Simulation summary

Al,Gd-codoped polar orthorhombic (Pca2_1) Hf<sub>0.5</sub>Zr<sub>0.5</sub>O<sub>2</sub> with Al on 3.12% and Gd on 3.12% of the cation sites and compensating vacancies on 1.56% of the O sites, mechanically free, single Hf<sub>15</sub>Zr<sub>15</sub>AlGdO<sub>63</sub> SQS, monodomain, long axis as 1, polarization as 3, sign of P taken from the fluorite reference by r²SCAN+rVV10 (remark: not checked against measurements) => elastic modulus C44 83 GPa, elastic modulus C55 78 GPa, elastic modulus C66 116 GPa
N,F-codoped polar orthorhombic Hf<sub>0.5</sub>Zr<sub>0.5</sub>O<sub>2</sub> (Pca2_1) with N on 3.12% and F on 3.12% of the anion sites, mechanically free, single Hf<sub>16</sub>Zr<sub>16</sub>O<sub>60</sub>N<sub>2</sub>F<sub>2</sub> SQS, monodomain, long axis as 1, polarization as 3, sign of P taken from the fluorite reference by PBEsol (remark: not checked against measurements) => elastic modulus C44 84 GPa, elastic modulus C55 86 GPa, elastic modulus C66 122 GPa
polar orthorhombic (Pca21) ZrO2 with Nd on 6.25% of the cation sites and compensating vacancies on 1.56% of the O sites, (111) film at -2% biaxial strain, one quasi-random Zr30Nd2O63 cell, single domain, axis 1 the long one and 3 along the polarization as counted from fluorite by LDA (remark: not checked against measurements) => elastic modulus C44 66 GPa, elastic modulus C55 59 GPa, elastic modulus C66 88 GPa
polar orthorhombic (Pca21) ZrO<sub>2</sub> with Ba on 6.25% of the cation sites and Nb on 12.5% of the cation sites, mechanically free, single Zr<sub>26</sub>Nb<sub>4</sub>Ba<sub>2</sub>O<sub>64</sub> SQS, monodomain, long axis as 1, polarization as 3, sign of P taken from the fluorite reference by LDA (remark: not checked against measurements) => elastic modulus C44 81 GPa, elastic modulus C55 82 GPa, elastic modulus C66 108 GPa
polar orthorhombic (Pca21) Hf0.25Zr0.75O2 with Gd on 6.25% of the cation sites and compensating vacancies on 1.56% of the O sites, stress-free, one quasi-random Zr23Hf7Gd2O63 cell, single domain, axis 1 the long one and 3 along the polarization as counted from fluorite by HSE06 (remark: not checked against measurements) => elastic modulus C44 85 GPa, elastic modulus C55 72 GPa, elastic modulus C66 109 GPa